1. monoclinic CaCu₂SeS (space group #12): r2SCAN-L directionally averaged hole effective mass (harmonic mean) 0.406 m_e